According to harmonic transition-state theory on optB88-vdW//rev-vdW-DF2, Al(CH₃)₃* → Al(CH₃)₂* + CH₃* on rhodium(111) with a preadsorbed acac layer of 1.9 acac per nm² (1.57 nm² cell, acac: acetylacetonate) (remark: the same calculation in rev-vdW-DF2 missed its lab check on clean surfaces' barriers; an adsorbed state may be short-lived; may be too fast, as any rise to the separated fragments isn't counted) has a log10 of the rate constant of the forward reaction in s⁻¹ at 200 °C of 12.2, a log10 of the rate constant of the forward reaction in s⁻¹ at 300 °C of 12.3 and a log10 of the rate constant of the forward reaction in s⁻¹ at 400 °C of 12.3.
According to harmonic transition-state theory on optB88-vdW//rev-vdW-DF2, AlI₃(ads) → AlI₂(ads) + I(ads) on Al-terminated NiAl(100) (remark: the same calculation in rev-vdW-DF2 missed its lab check on barriers; it probably has a faster way to split) has a log10 of the rate constant of the forward reaction in s⁻¹ at 200 °C of 10.5, a log10 of the rate constant of the forward reaction in s⁻¹ at 300 °C of 10.7, a log10 of the rate constant of the forward reaction in s⁻¹ at 400 °C of 10.9 and a log₁₀ of the surface reaction probability per collision from the gas phase at 300 °C of 0.0.
According to harmonic transition-state theory on rev-vdW-DF2, the reaction Ru(CH2CHCHCH2)(PhEt)* → Ru(cyclo[C(CHCH3)CHCHCHCHCH])(CH2CHCHCH2)* + H* on Ru(0001) precovered with 0.6 PhEt per nm² (1.59 nm² cell, PhEt: ethylbenzene) (remark: this method missed its lab check on clean surfaces' barriers; a bond is so stretched that an adsorbate may be little more than its pieces; the barrier may be far too high, as the path may not begin at the reactant's lowest pose; may be too fast, as any rise to the separated fragments isn't counted) has a log10 of the rate constant of the forward reaction in s⁻¹ at 200 °C of 7.6, a log10 of the rate constant of the forward reaction in s⁻¹ at 300 °C of 8.4 and a log10 of the rate constant of the forward reaction in s⁻¹ at 400 °C of 9.0.
According to harmonic transition-state theory on rev-vdW-DF2, the reaction CH3CH2CHC* → CH3CHCHC* + H* on Si-terminated hexagonal MoSi2(10-11) (remark: this method missed its lab check on barriers) has a log10 of the rate constant of the forward reaction in s⁻¹ at 200 °C of 1.3, a log10 of the rate constant of the forward reaction in s⁻¹ at 300 °C of 3.4, a log10 of the rate constant of the forward reaction in s⁻¹ at 400 °C of 4.8 and a log10(k_rev/s⁻¹) at 300 °C, per site at unit coverages of 4.2.
At the harmonic transition-state theory on optB88-vdW//rev-vdW-DF2 level, the reaction Al(N(CH3)2)2I* → Al(N(CH3)2)I* + N(CH3)2* on Al-terminated D023-ZrAl3(110) (remark: the same calculation in rev-vdW-DF2 missed its lab check on barriers) shows a log10 of the rate constant of the forward reaction in s⁻¹ at 200 °C of 6.5, a log10 of the rate constant of the forward reaction in s⁻¹ at 300 °C of 7.7, a log10 of the rate constant of the forward reaction in s⁻¹ at 400 °C of 8.5, a log10(k_rev/s⁻¹) at 300 °C, per site at unit coverages of 3.9 and a log₁₀ of the surface reaction probability per collision from the gas phase at 300 °C of 0.0.
According to harmonic transition-state theory on r²SCAN+rVV10//rev-vdW-DF2, the dissociation step *CH₂CCCCH → *CH₂CCC + *CH on the (110) facet of CoSi₂ terminated by both Co and Si (remark: the same calculation in rev-vdW-DF2 missed its lab check on barriers; the surface itself rearranges) has a log10 of the rate constant of the forward reaction in s⁻¹ at 200 °C of -0.7, a log10 of the rate constant of the forward reaction in s⁻¹ at 300 °C of 1.8, a log10 of the rate constant of the forward reaction in s⁻¹ at 400 °C of 3.6 and a log10(k_rev/s⁻¹) at 300 °C, per site at unit coverages of 1.4.
According to harmonic transition-state theory on RPBE//rev-vdW-DF2, Al(CH₃)₃Cl* → Al(CH₃)₃* + Cl*, Al/Cu-terminated η2-CuAl(001), axes b < c < a (remark: the saddle has no imaginary mode on a rigid slab; an earlier saddle may be higher) has a log10 of the rate constant of the forward reaction in s⁻¹ at 200 °C of 6.2, a log10 of the rate constant of the forward reaction in s⁻¹ at 300 °C of 7.1, a log10 of the rate constant of the forward reaction in s⁻¹ at 400 °C of 7.7 and a log10(k_rev/s⁻¹) at 300 °C, per site at unit coverages of 5.8.
According to harmonic transition-state theory on optB88-vdW//rev-vdW-DF2, the dissociation of adsorbed BH₂Cl into adsorbed BHCl and H on Mo(111) (remark: the same calculation in rev-vdW-DF2 missed its lab check on barriers; the barrier may be far too high, as the path may not begin at the reactant's lowest pose; a reactant or product has no intact minimum) has a log10 of the rate constant of the forward reaction in s⁻¹ at 200 °C of 8.1, a log10 of the rate constant of the forward reaction in s⁻¹ at 300 °C of 9.0 and a log10 of the rate constant of the forward reaction in s⁻¹ at 400 °C of 9.6.
At the harmonic transition-state theory on rev-vdW-DF2 level, the reaction Ir(CH2CHCHCH2)(Cp)* → Ir(CH2CHCCH2)(Cp)* + H* on Ir(211) precovered with 5.5 H per nm² (lateral cell area: 1.82 nm²) (remark: this method missed its lab check on clean surfaces' barriers; may be too fast, as any rise to the separated fragments isn't counted) shows a log10 of the rate constant of the forward reaction in s⁻¹ at 200 °C of 5.5, a log10 of the rate constant of the forward reaction in s⁻¹ at 300 °C of 6.8, a log10 of the rate constant of the forward reaction in s⁻¹ at 400 °C of 7.8 and a log₁₀ of the reaction probability per gas-surface collision at 300 °C, without blocking by the layer of 0.0.
At the harmonic transition-state theory on RPBE//rev-vdW-DF2 level, the dissociation step *SiF₂CH₃ → *CH₃ + *SiF₂ on the (0001) facet of Ti₅Si₃ terminated by both Si and Ti (remark: the program warned about an electronic state) shows a log10 of the rate constant of the forward reaction in s⁻¹ at 200 °C of -3.3, a log10 of the rate constant of the forward reaction in s⁻¹ at 300 °C of -0.4, a log10 of the rate constant of the forward reaction in s⁻¹ at 400 °C of 1.6 and a log10(k_rev/s⁻¹) at 300 °C, per site at unit coverages of 0.2.
At the harmonic transition-state theory on RPBE//rev-vdW-DF2 level, the splitting of surface-bound SiCl₂CH₃ into surface-bound SiClCH₃ and one chlorine adatom on the silicon/titanium-terminated (131) face of C54 TiSi₂ (a-axis shortest, c-axis longest) shows a log10 of the rate constant of the forward reaction in s⁻¹ at 200 °C of 12.2, a log10 of the rate constant of the forward reaction in s⁻¹ at 300 °C of 12.3, a log10 of the rate constant of the forward reaction in s⁻¹ at 400 °C of 12.4 and a log10(k_rev/s⁻¹) at 300 °C, per site at unit coverages of 7.2.
According to harmonic transition-state theory on optB88-vdW//rev-vdW-DF2, the reaction Ti(N(CH3)2)2Cl2* → Ti(N(CH3)2)2Cl* + Cl* on Al-terminated γ-TiAl(110) precovered with 5.8 C2H5 per nm² (1.37 nm² cell) (remark: the same calculation in rev-vdW-DF2 missed its lab check on clean surfaces' barriers; the surface itself rearranges; the barrier may be too high, as the path starts above the reactants' lowest state; the program warned about an electronic state; the layer rearranges into a higher form than its reference, and a lower one may exist; may include a further rebuilding of the surface; may be too fast, as any rise to the separated fragments isn't counted) has a log10 of the rate constant of the forward reaction in s⁻¹ at 200 °C of -2.5, a log10 of the rate constant of the forward reaction in s⁻¹ at 300 °C of -0.1 and a log10 of the rate constant of the forward reaction in s⁻¹ at 400 °C of 1.5.